Calculated properties

compound; system; functional; remark; O K-edge onset energy (σ = 0.25 Mb) [eV]; center of mass of the O K-edge XAS spectrum between 528 and 548 eV [eV]; 1st peak energy in O K-XANES (of 3 peaks) [eV]; O K-edge photoabsorption peak location (no. 2 of 3) [eV]; photon energy at the 3rd of 3 O K-edge absorption maxima [eV]
a-InGaZnO (In:Ga:Zn = 10:1:1); mean spectrum of 8 random O atoms, pristine structure from quench run 3, 1 eV line broadening, absolute energy scale set by the measured peak of ZnO; r2SCAN with a full core hole; "such values missed their lab check; a learned potential made the glass"; 531.51; 538.39; 533.3; 535.7; 538.9
a-InGaZnO4 at a low density of 4.75 g/cm³; "O atom (neighbours Zn at 1.94 Å (which has 3 O), Zn at 2.06 Å (3 O), In at 2.20 Å (5 O), In at 2.21 Å (5 O); 2.78 Å from the defect) at an O vacancy (charge +2; the missing O was bonded to 1 In and 3 Zn; nearest metals In at 2.0 Å, Zn at 2.0 Å, Zn at 2.3 Å, Zn at 3.1 Å and Zn at 3.2 Å), convolved with a 1 eV broadening function, energies calibrated on the observed peak of ZnO"; r2SCAN with a full core hole; "such values missed their lab check; a learned potential made the glass"; 531.87; 538.28; 533.4; 536.2; 544.0